formula & space group & case & method & calculated energy gap [eV] & observed \\
\hline
ordered In$_{0.5}$Al$_{0.5}$N & P3m1 & - & optB88-vdW & 0.97 & In0.5Al0.5N (alloy, wurtzite, P63mc): optical gap 2.56 eV (film, sputtered on sapphire, degenerate n-type 10^20-10^21 cm-3, Burstein-Moss shifted) \\
PdAgAl$_{4}$ & P4/mmm & cell parameters taken from PdCuAl$_{4}$ & DFT-PBE & 0.00 & - \\
Ge2SiN4 & Cc & - & DFT (LDA) & 2.63 & - \\
HgO & R3m & - & DFT-HSE06 & 0.00 & HgO (montroydite, Pnma): band gap 1.9 eV \\